At the r²SCAN level, monoclinic Mg7Si8O22(O2) in C2/m shows a number of electrons in occupied 3p states per Si atom of 0.9, a centroid of the occupied Si 3p PDOS (E_VBM = 0) of -5.29 eV, a number of electrons in occupied 2p states per O atom of 5.2 and a centroid of the occupied O 2p PDOS (E_VBM = 0) of -3.41 eV.

According to r²SCAN, orthorhombic HfCu6Al in Pmm2 has an elastic tensor component C11 of 250 GPa, an elastic tensor component C12 of 109 GPa, an elastic tensor component C13 of 102 GPa, an elastic tensor component C22 of 219 GPa, an elastic tensor component C23 of 118 GPa and an elastic tensor component C33 of 232 GPa.

At the r²SCAN level, SrGa2H2 in P-3m1 shows a σ_abs/V for a small spherical nanoparticle in water at λ = 400–700 nm of 8.8 μm²/μm³ and a σ_abs/V for a small spherical nanoparticle in water at λ = 700–1350 nm of 1.7 μm²/μm³.

According to r2SCAN+rVV10, monoclinic FrFeSe2 in C2/c has a shortest Fe–Se bond length of 2.36 Å and a shortest Fr–Se bond length of 3.71 Å.

At the r2SCAN+U level, monoclinic CaCrF5 in P2_1/c shows a principal component of the electric field gradient at the calcium site of -2.24 ×10²¹ V/m², a Ca-site field-gradient asymmetry parameter of 0.99, a Ca quadrupolar coupling constant C_Q (absolute value) of 2.21 MHz, a Ca NQR frequency ν_NQR (highest line) of 0.425 MHz, a principal component of the electric field gradient at the chromium site of 4.96 ×10²¹ V/m² and a Cr-site field-gradient asymmetry parameter of 0.10.

According to r²SCAN, tetragonal ScMgIr4Ga2 in P4/mmm has a modulus of elasticity in shear of 106 GPa, a modulus of elasticity of 273 GPa, a transverse contraction ratio of 0.28, a theoretical density of 14 g/cm^3, a bulk modulus of 211 GPa and a universal anisotropic index of 0.05.

According to HSE06, cubic FeH3 (iron trihydride) in Pm-3m has a calculated bandgap energy of 0.00 eV.

At the r2SCAN shifted to the HSE06 gap level, orthorhombic AmSb3O9 in Cmcm shows a refractive index n along [100] at λ = 589 nm of 1.88, a n_b(589 nm) of 1.93 and a real part of the refractive index for E ∥ c at 589 nm of 1.98.